{"formula": "Ti2Ta2CN", "sg": "P3m1", "xc": "PET-OMAD-S (machine-learned potential)", "volume per atom [Å³ per atom]": 12.9}
{"formula": "In2C3N6", "sg": "C2/m", "xc": "r2SCAN", "electron effective mass [m_e]": 0.62}
{"formula": "MgCd4S5", "sg": "I-4m2", "xc": "PET-OMAD-S (machine-learned potential)", "polycrystalline shear modulus in the Voigt-Reuss-Hill approximation [GPa]": 16.73, "VRH Young's modulus [GPa]": 45.85, "C11 [GPa]": 86.80, "C12 [GPa]": 37.77, "C13 [GPa]": 52.74, "C33 [GPa]": 70.36}
{"formula": "Mg3Sr3Ca5Ba", "sg": "Cmm2", "xc": "r2SCAN", "average distance from Ca to its 13 nearest neighbors [Å]": 3.923}
{"formula": "NbMo3", "sg": "Cmcm", "xc": "PET-OMAD-S (machine-learned potential)", "remark": "without LO-TO splitting", "ω_max(Γ) [cm^-1]": 259}
{"formula": "Pt3Pd", "sg": "I4/mmm", "case": "+1.5% biaxial strain in the (001) plane", "xc": "HSE06", "computed band gap [eV]": 0.00}
{"formula": "ilmenite-type MgGeO3", "sg": "R-3", "case": "(10-10) plane strained biaxially by -3%", "xc": "rigid-ion Morse (force field)", "softest optical mode frequency at q = 0 (negative if unstable) [cm^-1]": 210.2}
{"formula": "IrAgNiCo", "sg": "Pmm2", "case": "under uniaxial strain of +1% in the [010] direction, other dimensions fixed", "xc": "SevenNet-l3i5 (machine-learned potential)", "remark": "without LO-TO splitting", "ω_max(Γ) [cm^-1]": 258}